Calculated properties

formula	symmetry	theory	result
Nb4AuB2S	P-6m2	r2SCAN meta-GGA	width of hyperbolic range 0.00 eV; mean interband ε2 from 800 to 2500 nm 34
BaCaMnF7	#14	r2SCAN+U	nearest neighbours (Mn–F) 1.83 Å; nearest neighbours (Ca–F) 2.20 Å; nearest neighbours (Ba–F) 2.59 Å
RbBaDyBr6	P-31c	r2SCAN+rVV10	electrons per atom (filled shells, Rb 4p) 6.0; band centre from the valence band top (filled shells, Rb 4p) -8.88 eV; electrons per atom (filled shells, Ba 5p) 6.0; band centre from the valence band top (filled shells, Ba 5p) -11.05 eV; electrons per atom (filled shells, Dy 5d) 1.7; electrons per atom (filled shells, Br 4p) 5.6
Fr2AgAlCl6	Fm-3m	r2SCAN+rVV10	field gradient Vzz (Fr) 0.00 ×10²¹ V/m²; field gradient Vzz (Ag) 0.00 ×10²¹ V/m²; field gradient Vzz (Al) 0.00 ×10²¹ V/m²; field gradient Vzz (Cl) 14.0 ×10²¹ V/m²; field gradient's asymmetry (Cl) 0.00; quadrupole coupling size (Cl) 27.7 MHz
BaCa(CO3)2	P21/m	r2SCAN meta-GGA	electron mass (along b) 1.1 m_e; electron mass (at 24° from c) 1.4 m_e; electron mass (at 24° from the normal to the bc plane) 5.1 m_e
Pd3Au12In	#123	r2SCAN meta-GGA	states at the Fermi level per eV per atom of its element (Pd 4d) 0.21; states at the Fermi level per eV per atom of its element (Au 5d) 0.094; states at the Fermi level per eV per atom of its element (In 5s) 0.12; states at the Fermi level per eV per atom of its element (In 5p) 0.38
Ba2RhZnN	P21/m	r2SCAN+rVV10	mean Bader basin volume (Ba) 28.6 Å³; mean Bader basin volume (Rh) 26.2 Å³; mean Bader basin volume (Zn) 28.3 Å³; mean Bader basin volume (N) 17.2 Å³
Hf3NiPd2GaAl2	#38	r2SCAN meta-GGA	mean Bader charge (Hf) 1.64 e; mean Bader charge (Ni) -2.39 e; mean Bader charge (Pd) -2.26 e; mean Bader charge (Ga) -0.34 e; mean Bader charge (Al) 1.17 e